Computed values

crystal, system, theory, net Bader charge of the adsorbate [e], adsorbate-induced work function change [eV], highest unscaled harmonic adsorbate frequency ω_max [cm-1]
"CHC* on F-precovered Ru(0001), 11.8 F nm⁻²", simulation cell of 1.02 nm² in the surface plane, rev-vdW-DF2, -0.44, -0.15, 3101